Simulation summary

According to r²SCAN, Lu4 O9 Sr3 [R32, rhombohedral] has a formation energy of -3.48 eV/atom.